The V_Ge^{0} defect (site 1 of 2) in ordered Si0.5Ge0.25Sn0.25 (R3m) (32-atom host supercell, chemical potentials taken from the elemental phases) was studied in vdW-DF3-opt2 (remark: doubtful: it includes the strain energy of another functional's geometry), where its formation energy E_f equals 1.34 eV.

The Ca_Sc^{0} defect in CaScPt2Al (I-4m2) (45-atom host supercell, chemical potentials taken from the elemental phases) was studied in PBEsol, where its formation energy E_f equals 1.29 eV.

Within HSE06, a thin (001)-oriented layer of Ba3Pd3Cu (thickness ≈ 15 Å, indices referred to the ordered cell) is found to have a D(E) averaged from about 0.2 eV below to about 0.2 eV above EF of 0.275 states/eV per atom.

Within r2SCAN+SOC, LaTiPO (P4/nmm) is found to have a D(E) averaged from about 0.4 eV below to about 0.4 eV above EF of 0.458 states/eV per atom.

Within PBEsol, GdAl3C3 (P63/mmc) is found to have a D(E) averaged from about 0.4 eV below to about 0.4 eV above EF of 0.068 states/eV per atom, a spin polarization ratio near the Fermi energy of 55.38 % and a largest atomic spin magnetic moment of 6.901 Bohr magnetons.

Ag substituting for Ni in ScNi2Zn10 (P-1) (1 in 4) was studied in HSE06, where its D(E) averaged from about 0.4 eV below to about 0.4 eV above EF equals 0.338 states/eV per atom.

Within r2SCAN, a neutral Ca vacancy in CaMn2NAs (Cmcm) (30-atom cell) is found to have an average outward breathing displacement of the defect's nearest neighbours of 0.197 Å and a greatest distance moved by any host atom of 0.203 Å.

Within r2SCAN, a neutral H interstitial in Ti3Cr2Si3 (P63/mcm) (32-atom cell) (remark: doubtful: the average over energy may be far from the value at the Fermi level itself, and can even change the other way) is found to have a D(E) averaged from about 0.4 eV below to about 0.4 eV above EF of 0.726 states/eV per atom.